Simulation summary

## cubic NbRhNi₄ (space group F4̄3m), neutral Ni vacancy (VNi), 24-atom cell
r²SCAN results
density of states N(E) averaged over approximately E_F ± 0.4 eV: 1.182 states/eV per atom